First-principles data

Crystal	Space group	Case	Method	Remark	Result
hexagonal La₂O₃	No. 164	nearest-neighbor Y_La–Al_La pair, charge -1, spin 1/2, about Cs symmetry, nucleus: La with 7 O at 2.34 to 2.74 Å, 6.64 Å from the atom with the most spin, mean of 2 alike	r2SCAN on HSE06 geometries	-	∫(ρ↑ − ρ↓) dV over the atom's Voronoi cell 0.005 electrons
amorphous InGaO_x (In/Ga = 3/1)	-	O atom (bonded to 4 In at 2.15 to 2.29 Å), quenched, defect-free, sample ID 6	HSE06 on r2SCAN geometries	such values missed their lab check; a learned potential made the glass	C_Q (e²qQ/h) of ¹⁷O 2.61 MHz
polar orthorhombic HfO₂	No. 29	nearest-neighbor V_O–Al_Hf pair, charge 0, spin 1/2, on the O site with 4 Hf at a mean 2.18 Å, about C1 symmetry, nucleus: Al with 6 O at 1.91 to 2.12 Å, part of the defect, 3.77 Å from the atom with the most spin	HSE06 hybrid DFT	the electron may be partly the host's own	e²qQ/h of ²⁷Al -3.49 MHz; asymmetry of the EFG tensor 0.79; ∫(ρ↑ − ρ↓) dV over the atom's Voronoi cell 0.003 electrons
adsorbate-free β-Ga₂O₃(010)	-	surface Ga atom (bonded to 3 O, and to As of the adsorbate; level with the adsorbate-free surface's top heavy atom; one of 2 alike) beside reacted AsH3 (split into AsH2 (on Ga) and H (on O)), coverage = 0.73/nm2	r2SCAN+rVV10	the surface is metastable, as it has a lower form; other products may be lower	length of the shortest gallium–oxygen bond 1.77 Å; length of the longest gallium–oxygen bond 1.90 Å; bond length between surface Ga and adsorbate As 2.43 Å
(101) surface of α-cristobalite SiO₂ with a single-silanol density of 4.9 nm⁻²	-	surface O atom (bonded to Si, and to Al of the adsorbate; 0.3 Å below the adsorbate-free surface's top heavy atom) beside the adsorbed product of the step O-AlMe(OiPr)* → O-AlHMe* + Me2C=O (earlier: AlMe2(OiPr) monomer binds at O-H and loses Me as CH4), coverage = 0.61/nm2	PBEsol ΔSCF on r2SCAN+rVV10 geometries	its lab check passed, but had no case like this; the product may have lower forms	O 1s binding energy (referenced to the vacuum level of the adsorbate-free surface, calibrated to one measured line) 536.72 eV; O 1s core-level shift with respect to the substrate line -1.22 eV
the aqueous oxidation of the Si-Ge bond of SiH(GeH3)(OH)-GeH3 (a cluster model of SiGe) by H2SO5	-	3 further explicit waters, etchant at 1 mol/L, its parts already together, multistep oxidation	ωB97M-V/SMD//B3LYP-D4	this method missed its lab check; probably too high, as this functional overestimates saddles with a long O-O bond	Gibbs energy of the third transition state relative to the separated reactants (Si-O forms, Ge-O forms, Si-Ge breaks, O-O breaks and H transfer, 25 °C) 93.2 kJ/mol
gaseous Cu(OH)(dmap)	-	name: (1-dimethylamino-2-propoxo)(hydroxo)copper	binary-encounter-Bethe (BEB) theory on G0W0 levels//ωB97X-D3(BJ)	not checked against measurements	Maxwellian EII rate coefficient at kT_e = 2 eV 4.8e-16 m³/s; Maxwellian EII rate coefficient at kT_e = 3 eV 3.8e-15 m³/s; Maxwellian EII rate coefficient at kT_e = 5 eV 2.5e-14 m³/s; Maxwellian EII rate coefficient at kT_e = 10 eV 1.4e-13 m³/s
MgO	-	Tc_Mg center, charge +2, spin 3/2, about Oh symmetry, nucleus: O with 1 Tc at 2.02 Å and 5 Mg at 2.15 to 2.24 Å, 2.02 Å from the atom with the most spin, mean of 6 alike	HSE06 hybrid DFT	-	¹⁷O A-tensor eigenvalue of smallest magnitude 4.52 MHz; ¹⁷O A-tensor eigenvalue of intermediate magnitude -4.73 MHz; ¹⁷O A-tensor eigenvalue of largest magnitude -4.73 MHz; A_iso^core(¹⁷O) 3.38 MHz
the aqueous cleavage of the Ge-N bond of GeF3-NH2 (a cluster model of the oxidised surface of a nitride of Ge) by HCl	-	3 further explicit waters, etchant at 1 mol/L, its parts already together, associative path	LC-ωPBE-D3(BJ)/SMD//B3LYP-D4	this method missed its lab check; the change with temperature is unreliable	base-10 logarithm of the per-bond Eyring rate in s⁻¹ at 80 °C and a pre-associated etchant concentration of 1 mol L⁻¹ -0.2
β-Si₃N₄(0001) surface with 6.0 NH₂/nm² and 6.0 NH/nm²	-	reaction N-H* + Pt(MeCp)Me3 → N-Pt(MeCp)Me2* + CH4 (first ligand exchange), 1.50 nm² surface cell	r2SCAN+rVV10	-	outward dipole of the supercell after the reaction and removal of any gaseous by-product, minus that of the pre-reaction surface 0.16 e Å
amorphous In-Ga-Zn oxide (In:Ga:Zn = 4:1:1)	-	O atom (bonded to 3 In and 1 Ga; 2.73 Å from the defect) at an O vacancy holding two H (charge 0; as two H on metals; the missing O was bonded to 4 In; nearest metals In at 2.1 Å, In at 2.2 Å, In at 2.3 Å, In at 2.4 Å and Ga at 3.2 Å)	LAK on r2SCAN geometries	such values missed their lab check; a learned potential made the glass; the sign means little, as η is near 1	C_Q (e²qQ/h) of ¹⁷O -3.04 MHz
hydroxylated α-Al₂O₃(0001) termination with 15.3 μ-OH/nm²	-	surface O atom (bonded to H and 2 Al, and to Al of the adsorbate; donating 2 H bonds to O; 0.1 Å below the adsorbate-free surface's top heavy atom) beside the adsorbed product of the step O-AlMe(OiPr)* + O3 → O-AlMe(OCMe2-OOOH)* (earlier: AlMe2(OiPr) monomer binds at O-H and loses Me as CH4), coverage = 0.73/nm2	PBEsol ΔSCF on r2SCAN+rVV10 geometries	its lab check passed, but had no case like this; the product may have lower forms	O 1s binding energy (referenced to the vacuum level of the adsorbate-free surface, calibrated to one measured line) 535.88 eV; O 1s core-level shift with respect to the substrate line 1.54 eV
gaseous WMe5	-	name: pentamethyltungsten	binary-encounter-Bethe (BEB) theory on G0W0 levels//ωB97X-D3(BJ)	not checked against measurements	total ionization cross section at an incident electron energy of 50 eV 23.3 Å²; total ionization cross section at an incident electron energy of 70 eV 24.1 Å²; total ionization cross section at an incident electron energy of 100 eV 23.0 Å²; total ionization cross section at an incident electron energy of 200 eV 17.8 Å²; total ionization cross section at an incident electron energy of 500 eV 10.2 Å²; total ionization cross section at an incident electron energy of 1000 eV 6.14 Å²
Ta(110) with 3.3 F per nm² on its terrace	-	etch step *TaF + *F → TaF2(g) (the Ta is an adatom, and takes F from the terrace), 1.23 nm² cell	RPBE//r2SCAN+rVV10	not checked against measurements; the open-shell product is less sure	desorption energy (E_des) of the gas-phase product 3.59 eV; energy cost of releasing the gaseous product from its lowest adsorbed form found 4.14 eV
C	Fd-3m	Be on C's site next to interstitial H, in its lowest form at each charge	HSE06 hybrid DFT	-	hydrostatic strain-induced shift in formation energy for charge state q = -1 at ΔV/V = -1.5%, with E_F at the valence band maximum 255 meV; hydrostatic strain-induced shift in formation energy for charge state q = -1 at ΔV/V = +1.5%, with E_F at the valence band maximum -255 meV; change in defect formation energy at -2% biaxial strain in the (001) plane, most favorable orientation, charge state -1, Fermi level at the VBM 357 meV; change in defect formation energy at +2% biaxial strain in the (001) plane, most favorable orientation, charge state -1, Fermi level at the VBM -905 meV; ΔE_form (-1% strain, uniaxial stress ∥ [110], q = -1, E_F at VBM, most stable orientation) 40 meV; ΔE_form (+1% strain, uniaxial stress ∥ [110], q = -1, E_F at VBM, most stable orientation) -238 meV
clean RuAl(110) slab	-	C atom (bonded to 2 C, and to Ru of the surface) of intact adsorbed dicobalt hexacarbonyl tert-butylacetylene, coverage = 1.00/nm2	r2SCAN ΔSCF on r2SCAN+rVV10 geometries	not checked against measurements; partly dissociated, with a bond stretched by over 18%; at best metastable, as a reacted form is lower	core-level C 1s binding-energy shift (relative to C bonded to 2 C and 2 Co in gaseous CCTBA, after adding the adsorbate-free surface's work function) -1.84 eV; initial-state part of the C 1s shift (relative to C bonded to 2 C and 2 Co in gaseous CCTBA, after adding the adsorbate-free surface's work function) 0.79 eV; final-state (screening) part of the C 1s shift (relative to C bonded to 2 C and 2 Co in gaseous CCTBA, after adding the adsorbate-free surface's work function) -2.63 eV
amorphous Ga-Zn oxide (Ga:Zn = 5:1)	-	Ga atom (bonded to 4 O; 3.92 Å from the defect) at an O vacancy (charge +2; the missing O was bonded to 3 Ga; nearest metals Ga at 2.2 Å, Ga at 2.3 Å, Ga at 2.4 Å, Ga at 2.9 Å and Ga at 3.3 Å)	LAK on r2SCAN geometries	such values missed their lab check; a learned potential made the glass	⁷¹Ga quadrupole coupling C_Q (eQV_zz/h) 26.8 MHz
HfSiO4	I41/amd	P on Si's site next to Si on Hf's site, in its lowest form at each charge	HSE06 hybrid DFT	the supercell may bias an open shell's anisotropy; not checked against measurements	defect level E(+1/0) − E_v, hydrostatic strain with ΔV/V₀ = -1.5% 5.255 eV; defect level E(+1/0) − E_v, hydrostatic strain with ΔV/V₀ = +1.5% 4.787 eV; (+1/0) charge transition level above the VBM at +2% biaxial strain in the (001) plane 4.365 eV; defect level E(+1/0) − E_v in the most stable orientation, uniaxially stressed along [100] to -1% strain 5.134 eV; defect level E(+1/0) − E_v in the most stable orientation, uniaxially stressed along [100] to +1% strain 4.866 eV
BiSbTe₃	No. 10	Bᵢ center, alloy with ordered site occupancies	G0W0@r2SCAN + r2SCAN+rVV10 relaxation energies	an unsure finite-size correction; a charge may not be stable; a lower state may be missing; spin-orbit coupling matters here, and is left out; not converged with the cell's size; not checked against measurements	trap level E_t − E_v (3+/1+) 0.20 eV
amorphous InGaO_x (In/Ga = 1/1)	-	Ga atom (bonded to 5 O at 1.89 to 2.19 Å), quenched, defect-free, sample ID 8	r2SCAN meta-GGA	such values missed their lab check; a learned potential made the glass	⁷¹Ga quadrupole coupling C_Q (eQV_zz/h) -20.2 MHz; asymmetry η_Q of the quadrupole coupling tensor 0.34
hydroxylated anatase TiO₂(001) with 4.7 terminal OH/nm²	-	reaction O-H* + (O)2Ti(NMe2)2* → (O)3Ti(NMe2)* + HNMe2 (later ligand exchange; following O-H* + Ti(NMe2)4 → O-Ti(NMe2)3* + HNMe2 and then O-H* + O-Ti(NMe2)3* → (O)2Ti(NMe2)2* + HNMe2; the grafted Ti is bonded to two O of the surface), surface cell area 1.28 nm²	RPBE//r2SCAN+rVV10	not checked against measurements; other bonds change too; the proton has already passed before the step; the starting fragment isn't quite the equation's	reaction energy with products at infinite separation 0.22 eV; pre-desorption reaction energy (to adsorbed products) -0.33 eV; E_des of the gaseous product 0.55 eV
Pca2₁ HfO₂ with 12.5% Y on cation sites, compensated by vacancies on 3.12% of O sites	-	uniform switching through the tetragonal structure, (001) film, ε_biax = +2%, one quasirandom Hf₂₈Y₄O₆₂ cell	HSE06 on r2SCAN+rVV10 geometries	not checked against measurements; the tetragonal structure is distorted; the reversed state isn't stable	ΔE‡ to reach the t phase 31.8 meV per formula unit
CH₃CH₂I* → C₂H₅* + I* on Mo(110) already carrying 2.9 × 10¹⁴ (CH₃)₃CN/cm²	-	1.75 nm² surface supercell	r2SCAN+rVV10//rev-vdW-DF2	not checked against measurements	ΔE_rxn (species adsorbed separately) -2.33 eV
Ga-N bond breaking by F⁻(aq) in GaN modeled as a GaF₂(H₂O)-NHGa(OH)₂(H₂O) cluster	-	extra explicit waters: 3, etchant: 1 M, path: new group binds to the metal first	ωB97M-V/SMD//B3LYP-D4	this method missed its lab check; includes the metal's uptake of water; the metal may hold too few waters; forms with a further bridge, which can be much lower, were left out	Gibbs free energy of association of the separated reactants into the reactant complex at 25 °C -8.6 kJ/mol; relative Gibbs energy of TS1 (Ga-F formation, 25 °C, separated reactants taken as zero) 6.6 kJ/mol; G(intermediate) − G(separated reactants) at 25 °C (bond intact, new non-aqua ligand on the metal) -20.4 kJ/mol; free energy of the second transition state (Ga–N bond breaking) relative to the isolated reactants at 25 °C 40.2 kJ/mol; product-complex free energy at 25 °C, referenced to the free reactants -30.6 kJ/mol
clean Cu(111)	-	ordered monolayer of the alcohol C10H5F17O (R-OH → RO* + ½ H2, R = 1H,1H,2H,2H-perfluorodecyl), molecules packed at 3.64 per nm², 2 to a cell	optB88-vdW on rev-vdW-DF2 geometries	this kind of calculation missed its lab check; such changes were mostly too negative; noisy by about 0.05 eV	coating-induced work function change 0.78 eV
a single Ni adatom on Si(100)-(2×1), with one OH and one H on each dimer, and every OH on the same side of the row	-	-	GGA-PBEsol	the same calculation in r2SCAN+rVV10 missed its lab check on metal adatoms; it lies within the top layers, so is no ordinary adatom	energy change on adsorbing an isolated atom on the surface (negative if bound) -5.163 eV
AuAl2	Fm-3m	interstitial N next to a vacancy of Al	r2SCAN meta-GGA	only metastable, as the same atoms are lower as a pair	point-defect relaxation volume from a 192-site supercell calculation 8.3 Å^3; distance from the point-defect atom to the closest aluminum atom 1.86 Å; N–vacancy-centre distance 2.57 Å; net atomic charge of the N defect atom from Bader analysis -2.17 e
vitreous LaAlO₃	-	reaction Al-O + H2 → Al-H + H-O of one molecule with one Al-O bond, for cleavage of one typical Al–O bond of length 1.76 Å, Al center bound to 4 O, departing O bound to 2 Al and 1 La, angles at O of 113° and 125° to the bond	r2SCAN on r2SCAN+rVV10 geometries	the same calculation in r2SCAN+rVV10 missed its lab check on reaction energies; a learned potential made the glass; other bonds change too; the search is unsure in glasses with a metal; the attacked bond doesn't fully break	reaction energy relative to the gas-phase molecule and the pristine glass (negative = exothermic) 1.70 eV
MoN	No. 62	boron trapped by the molybdenum vacancy, boron with 3 N in its first coordination shell	r2SCAN+rVV10 on rescaled r2SCAN geometries	not checked against measurements	E_b of interstitial B to the vacancy (no ZPE, E_b > 0 for attraction) 2.80 eV; trapping energy of interstitial boron at the vacancy (positive if trapping is favourable, including r2SCAN zero-point energy) 2.79 eV
a single Zr adatom at an A step (with a square microfacet) of Co(0001)	-	-	RPBE	the same calculation in r2SCAN+rVV10 missed its lab check on barriers	upper-terrace diffusion barrier (hopping) 0.164 eV; diffusion barrier for hopping along the lower step edge 0.171 eV; step-edge crossing barrier for a downward hop, referenced to the adatom at the upper edge 0.680 eV; additional step-edge barrier for hopping down, taken as descent saddle energy minus terrace saddle energy 0.934 eV; step-down diffusion barrier via atomic exchange, relative to the upper-edge site 0.303 eV; Ehrlich-Schwoebel (ES) barrier, exchange mechanism, as descent saddle minus terrace saddle 0.558 eV
vitreous Y₂Si₂O₇	-	one H2 molecule	transition-state theory on r2SCAN on r2SCAN+rVV10 geometries	not checked against measurements; a learned potential made the glass; uncertain by an order of magnitude or more; a real film may be far more permeable; in some cells a lower path may be missing	log10 of the permeability coefficient in mol/(m·s·Pa) at infinite dilution and 25 °C, median over 5 simulation cells -41.4; log10 of the permeability coefficient in mol/(m·s·Pa) at infinite dilution and 200 °C, median over 5 simulation cells -31.0; log10 of the permeability coefficient in mol/(m·s·Pa) at infinite dilution and 400 °C, median over 5 simulation cells -25.8; log10 of the permeability coefficient in mol/(m·s·Pa) at infinite dilution and 900 °C, median over 5 simulation cells -20.4
Si-on-Ga substitutional defect near the amorphous SiO₂/amorphous InGaZnO₄ heterointerface	-	1.8 Å into the amorphous InGaZnO4 from interface 2, at a site bonded to 5 O, Fermi level at the VBM of amorphous InGaZnO4, against Si and α-Ga	HISS	one site in one model; not converged with the cell's size; a hybrid's energy for a metal is a doubtful reference; not checked against measurements	E_f (q = +1) -4.78 eV